{"formula": "Ta2WCo9", "case": "(0001) film, thickness ≈ 12 Å, indexed as {111} in the underlying cubic cell", "xc": "HSE06 hybrid DFT", "electron work function [eV]": 5.1}
{"formula": "HfMoGe", "sg": "Pnma", "case": "(100) surface, 3.5 Å film", "xc": "HSE06 hybrid DFT", "electron work function [eV]": 3.5}